{"formula": "PdCuZnAl", "sg": "P4mm, No. 99", "xc": "HSE06 hybrid DFT", "average DOS within approximately ±0.2 eV of the Fermi level [states/eV per atom]": 0.227, "Fermi velocity averaged over the Fermi surface [10⁵ m/s]": 12.11}